[HSE06+D3] C6H12As2O8 [No. 2]: theoretical density = 1.926 g cm⁻³, mean nearest-neighbor separation = 1.158 angstrom, unit cell dimension a = 6.014 angstrom, lattice parameter b = 6.468 angstrom, lattice constant c = 9.389 angstrom, mean distance between the As site and its first-shell neighbors = 1.513 angstrom
[PET-OMat-S (machine-learned potential)] Fe4IrMnSi2 [P-4m2]: volume per atom = 11.6 Å^3/atom